[HISS] In₃LaMg₄ (space group #123): density of states within about 0.2 eV of the Fermi level = 0.329 states/eV per atom, shear modulus (Hill average) = 27.82 GPa, Young's modulus (Hill average) = 69.61 GPa, elastic constant C11 = 81.39 GPa, elastic constant C12 = 27.51 GPa, elastic constant C13 = 30.58 GPa
[BLYP] Pt₂Zr₃Si₄ (space group #12): theoretical band gap = 0.00 eV